Computed values

Q: What does r2SCAN+rVV10 give for the etch step (*O)3SiF + H2O(g) → (*O)2SiF(OH) + *OH (H2O breaking the Si-O back bond; biaxially strained by -2%) on low-cristobalite SiO2(101) carrying 4.9 single silanol (≡Si–OH) sites per nm² (periodic slab with a lateral area of 1.57 nm²)?
A: The zero-point contribution to the activation barrier measured from the adsorbed reactant is -0.08 eV, the ZPE(TS) − ZPE(separated reactants) is 0.02 eV, the ΔZPE for reactant adsorption is 0.09 eV and the vibrational zero-point correction to the product energy with respect to the infinitely separated reactants is 0.10 eV.